With DFT (r2SCAN), we obtain for an interstitial F atom at the NiAl(110) / N-terminated wz-AlN(000-1) coincidence heterointerface (area per solute 0.93 nm², supercell with 8:11 surface cells, rotation angle 12.4°, in-plane strains in AlN of 3.7% and -2.7%) (remark: not checked against measurements; an idealized interface, with no sites tried inside the AlN; a lower, rearranged form on a fracture surface isn't counted; the conductor would break within itself first; includes a transfer of charge that parted faces wouldn't have) an E_seg^FS, interstitial solute from bulk NiAl to the AlN fracture surface (negative = bound) of -2.73 eV.